Simulation summary

| formula | method | remark | result |
|---|---|---|---|
| Fm-3m Pt(100) on I-42m Cu2CdSiTe4(001) | r²SCAN+rVV10 | this method failed a lab check: work of separation | separation work 2.28 J m-2 |
| rhombohedral Ni3S2(10-11) grown on tetragonal AgLaOS(102) | r²SCAN+rVV10 | - | smallest cross-interface atomic separation 1.95 Å; interface dipole potential step ΔV 0.649 eV |
| hexagonal Ti2AlC(0001) grown on hexagonal Mg(0001) | r²SCAN+rVV10 | - | separation work 2.62 J m-2; smallest cross-interface atomic separation 2.82 Å; Φ(Ti2AlC) − Φ(Mg) 0.932 eV |
| CrB-type NiB(010) grown on cubic GeTe(100) | r²SCAN+rVV10 | this method failed a lab check: work of separation | separation work 1.37 J m-2 |